DFT results

| Crystal | Space group | Case | Theory | Remark | Result |
|---|---|---|---|---|---|
| Fe3Zn2B | P4132 | - | r²SCAN | the magnetic order is undecided | magnetic moment per atom 1.16 μB/atom |
| monoclinic PdHf7O16 | C2/c, No. 15 | - | r²SCAN | - | formation energy per atom -3.33 eV/atom |
| orthorhombic CsCuUTeSe2 | Cmcm, No. 63 | - | r2SCAN+rVV10 | - | largest atomic magnetic moment 2.05 μ_B; saturation magnetic polarisation Js 0.00 T; energy by which FM order is favored over the best competing order -3 meV per magnetic atom |
| Ca4GeSi | Pmc21 | (010) surface | r²SCAN | on (010), N next to Ca, H to Si | r²SCAN co-adsorption energy of adjacent NH3 fragments -1.70 eV |
| double perovskite LiBa2OsO6 (1 1 0) surface | - | - | r²SCAN | - | electron work function 4.33 eV |
| orthorhombic CuGe2N3 | Cmc21, No. 36 | - | HSE06 | - | calculated min. direct gap 2.66 eV; calculated band gap with SOC 2.54 eV |
| orthorhombic Be3TeSe2 | Imm2, No. 44 | - | r²SCAN | - | electronic dielectric permittivity εel (r2SCAN meta-GGA) 6.09 |
| monoclinic Bi3Mn2SbSeS7 | Cm, No. 8 | - | r2SCAN+rVV10 | - | calculated E_gap 1.19 eV |